We ran DFT-HSE06 on rhombohedral Mn2FeTaO6 (space group R3) and found that its largest atomic moment is 4.18 μB, its magnetisation is 0.00 T and its lead of parallel spins over the best other order is -63 meV per magnetic atom. We ran DFT-r2SCAN on hexagonal Mg2Fe3Ga (space group P63/mmc) and found that its largest atomic moment is 2.81 μB, its magnetisation is 0.00 T, its size of the spin polarisation at Fermi level is 0.00 % and its lead of parallel spins over the best other order is -8 meV per magnetic atom.